| crystal | case | method | remark | result |
|---|---|---|---|---|
| 4H-SiC (P63mc) with Te on 2.78% of the Si sites (1.3×10²¹ cm⁻³) | periodic array of neutral dopants, site beside 4 C (quasi-cubic), at the undoped r2SCAN lattice, site symmetry m | r2SCAN meta-GGA | not checked against measurements; another form is close in energy, and other methods may prefer it | average bond length around Te 2.125 Å; smallest first-neighbour distance around tellurium 2.090 Å; largest distance from Te to a nearest neighbor 2.219 Å; Te off-centering distance 0.37 Å; average first-nearest-neighbor (1NN) distance at the host site prior to substitution 1.885 Å; direction-averaged linear strain of the lattice at zero stress 0.494 % |
| GaN in the P63mc structure containing 6.1×10²⁰ tellurium impurities per cubic centimeter on 1.39% of the nitrogen lattice positions | periodic impurity array (q = 0), undoped r2SCAN latt. params., site sym. 3m | r2SCAN meta-GGA | not checked against measurements | average bond length around Te 2.433 Å; smallest first-neighbour distance around tellurium 2.428 Å; largest distance from Te to a nearest neighbor 2.450 Å; Te off-centering distance 0.07 Å; average first-nearest-neighbor (1NN) distance at the host site prior to substitution 1.948 Å |
| Te-doped Si$_{3}$Ge (P-4m2, 1.5×10²¹ cm⁻³, 12.5% of Ge sites substituted) | atomically ordered alloy, regular array of charge-neutral dopants, local symmetry -42m, undoped lattice constants from r2SCAN | r2SCAN meta-GGA | not checked against measurements | average bond length around Te 2.659 Å; Te off-centering distance 0.00 Å; average first-nearest-neighbor (1NN) distance at the host site prior to substitution 2.396 Å |
| SiC (polytype 3C, space group F-43m, dopant Te, Si-site dopant occupancy 3.12%, concentration 1.5×10²¹ cm⁻³) | periodic impurity array (q = 0), undoped r2SCAN latt. params., site sym. -43m | r2SCAN meta-GGA | not checked against measurements; another form is close in energy, and other methods may prefer it | average bond length around Te 2.053 Å; Te off-centering distance 0.00 Å; average first-nearest-neighbor (1NN) distance at the host site prior to substitution 1.887 Å; direction-averaged linear strain of the lattice at zero stress 0.417 %; lattice strain Δa/a$_{0}$ normalised by the number of dopant atoms per unit volume 2.76 Å³; calculated lattice-strain contribution to the doping-induced band gap change 0.008 eV |
| Si (Fd-3m) with Te on 0.781% of the Si sites (3.9×10²⁰ cm⁻³) | periodic array of neutral dopants, at the undoped r2SCAN lattice, site symmetry -43m | r2SCAN meta-GGA | not checked against measurements | average bond length around Te 2.647 Å; Te off-centering distance 0.00 Å; average first-nearest-neighbor (1NN) distance at the host site prior to substitution 2.357 Å |
| GaAs (F-43m) with a substitutional tellurium concentration of 1.4×10²¹ cm⁻³ (6.25% of the arsenic sublattice) | periodic impurity array (q = 0), undoped r2SCAN latt. params., site sym. -43m | r2SCAN meta-GGA | not checked against measurements | average bond length around Te 2.677 Å; Te off-centering distance 0.00 Å; average first-nearest-neighbor (1NN) distance at the host site prior to substitution 2.454 Å |